Computed values

DFT (PBEsol) gives RbNaBeF4 [P63] a calculated min. direct gap of 6.344 eV.

hybrid DFT (HSE06) gives Ca2Mg4SbBi3 [P3m1, No. 156] a calculated energy band gap of 1.25 eV.

DFT (PBE) predicts that BeZnO2 [P3m1] (-1% uniaxial strain along [1-100]) has an E_strain of 0.356 meV per atom and a σ_uniaxial (tensile > 0) of -1.602 GPa.

DFT (PBEsol) predicts that AlInScN3 [I4mm, No. 107] (+1% uniaxial strain along [110]) has an E_strain of 0.803 meV per atom and a σ_uniaxial (tensile > 0) of 2.486 GPa.

DFT (PBE) predicts that TiNbO4 [P-4m2] has a formation energy from the elements of -2.65 eV atom⁻¹.

optB88-vdW predicts that Pb2ZrSnO6 [Pmm2] (+1% biaxial strain in the (001) plane) (remark: doubtful) has a direction-averaged hole mass m_h (harmonic mean) of 0.728 m₀.

DFT (r2SCAN) gives AlTi6SiC4 [P-6m2, No. 187] (+3% biaxial strain in the (0001) plane) an a-axis length of 3.161 angstrom, a unit-cell parameter c of 17.87 angstrom, a D_calc of 4.193 g/cc, a mean nearest-neighbour (NN) spacing of 2.245 angstrom, a minimum distance from Si to its nearest neighbors of 2.712 angstrom and a maximum first-shell bond length around silicon of 2.712 angstrom. Experiment gives unstrained Ti3Si0.5Al0.5C2 (alloy, P63/mmc) a density of 4.35 g/cm³ (polycrystal, 298 K).

PBE+U gives Ir12Gd2Sb7 [P-6, No. 174] an a-axis length of 10.57 angstrom and a unit-cell parameter c of 4.128 angstrom.

DFT (PBE) gives ordered Ge0.25Si0.75O2 [P2/m, No. 10] (on the lattice of SnSi3O8) a polycrystalline transverse sound velocity of 5.749 km s⁻¹ and a Debye temperature derived from elastic moduli of 902.7 K.

DFT-LDA predicts that VFe2Al [Fm-3m] (-4.5% uniaxial strain along [001], other dimensions held) has an E_strain of 37.22 meV per atom and a σ_uniaxial (tensile > 0) of -25.73 GPa.

MS2 predicts that WTiLi2O6 [R3, No. 146] (at 6 GPa) has a calculated energy band gap of 3.81 eV.

DFT (PBE) predicts that CoMnC2O6 [R-3, No. 148] (-1.5% biaxial strain in the (0001) plane) has a maximum local spin moment of 4.459 μ_B, an E_strain of 3.789 meV per atom and an avg. in-plane stress (+ = tension) of -3.596 GPa.

DFT (PBE) predicts that MgKSb [P4/nmm, No. 129] (remark: without LO-TO splitting) has a highest phonon wavenumber at q = 0 (without LO–TO splitting) of 260 cm⁻¹.

PBE+D3(BJ) gives VMoSe4 [P-6m2, No. 187] (on the lattice of MoVS4) a net spin moment of 0.09 Bohr magnetons per atom.

PET-OMAD-S (machine-learned potential) gives magnesium germanium nitride (MgGeN2) [R3m, No. 160] (+2% biaxial strain in the (0001) plane) a lowest q = 0 optical phonon frequency ν_opt (minus sign if imaginary) of 159.7 cm⁻¹.

DFT (PBEsol) predicts that Zr2SiO3 [P-6m2, No. 187] has a formation energy from the elements of -2.01 eV atom⁻¹.

r2SCAN+rVV10 gives Pd5La [P6/mmm, No. 191] a C33 of 229.2 GPa, a C44 of 50.51 GPa, a Voigt-Reuss-Hill Poisson ratio ν_VRH of 0.349, a longitudinal acoustic velocity (polycrystalline average) of 4.562 km s⁻¹, a polycrystalline transverse sound velocity of 2.195 km s⁻¹ and a Debye temperature derived from elastic moduli of 279.4 K.

rSCAN gives K5CuSe3 [P-62m] a calculated energy band gap of 0.88 eV.

SCAN predicts that Bi2FeAlO6 [R3] (remark: not the ground state; doubtful) has a direction-averaged hole mass m_h (harmonic mean) of 1.973 m₀.

PBE+D3(BJ) predicts that Mo4S7Se [P3m1] (-1.5% biaxial strain in the (0001) plane, other dimensions held) has a calculated energy band gap of 0.61 eV.

PET-OMat-S (machine-learned potential) gives Mo2NbZrN4 [P2/m, No. 10] (-0.75% biaxial strain in the (001) plane) an E_strain of 2.004 meV per atom and an avg. in-plane stress (+ = tension) of -3.987 GPa.

DFT (PBE) predicts that fcc copper (remark: doubtful) has an incompressibility of 142 GPa. When it is measured, the bulk modulus is 140 GPa (fcc).

MACE-MPA-0 (machine-learned potential) predicts that Co3Pd [C2/m] (-1.5% biaxial strain in the (001) plane) has an E_strain of 6.497 meV per atom and an avg. in-plane stress (+ = tension) of -5.907 GPa.

DFT (PBE) gives NiIrGe2 [Pmn21, No. 31] (+3% biaxial strain in the (001) plane) a N(E) within ~0.2 eV of E_F of 0.274 states/eV per atom, an E_strain of 18.82 meV per atom and an avg. in-plane stress (+ = tension) of 6.377 GPa.

MS2 predicts that sulphohalite (Na6S2O8FCl) has an effective mass of electrons of 0.54 m₀.

PBE+U gives Ag3FeP2O8 [C2/m] an a-axis length of 8.678 angstrom, a b lattice parameter of 5.413 angstrom, a unit-cell parameter c of 7.561 angstrom and a lattice angle β of the conventional cell of 96.00 °.

DFT (r2SCAN) gives ordered In0.5Ga0.5As [P4/mmm, No. 123] (on the lattice of InGaSb2) a N(E) within ~0.2 eV of E_F of 0.382 states/eV per atom and a Fermi-surface average of v_F of 8.982 10⁵ m/s.

DFT-LDA gives GaReCo2 [Fm-3m, No. 225] a net spin moment of 0.52 Bohr magnetons per atom.

DFT (PBEsol) gives InGa2N3 [P3m1] (+1% biaxial strain in the (0001) plane) an a-axis length of 3.326 angstrom, a unit-cell parameter c of 16.14 angstrom, a D_calc of 6.366 g/cc, a mean nearest-neighbour (NN) spacing of 1.987 angstrom, a minimum distance from In to its nearest neighbors of 2.092 angstrom and a maximum first-shell bond length around indium of 2.177 angstrom.

PET-OMat-S+D3(BJ) (machine-learned potential) gives a 2D sheet of hafnium nitride iodide (HfNI) (+2% biaxial strain in its plane) a lowest q = 0 optical phonon frequency ν_opt (minus sign if imaginary) of 61.14 cm⁻¹.

DFT-LDA gives Pb6C5Ge [P3m1, No. 156] (remark: doubtful: the average over energy may be far from the value at the Fermi level itself, and can even change the other way) a N(E) within ~0.4 eV of E_F of 0.197 states/eV per atom.

HSE06@PBE predicts that W2S3Te [P3m1] has a calculated min. direct gap of 1.621 eV.